formula  symmetry  theory  heat of formation [eV/atom]
LaScGa₂  Fm3̄m, no. 225  PBEsol  -0.56
SrGeF₆ (strontium hexafluorogermanate)  Fm3̄m, no. 225  rev-vdW-DF2  -3.11
Hf2C  P-3m1  BEEF-vdW  -0.67
ScInN₂  I4₁/amd, no. 141  PET-OMAD-S (machine-learned potential)  -0.91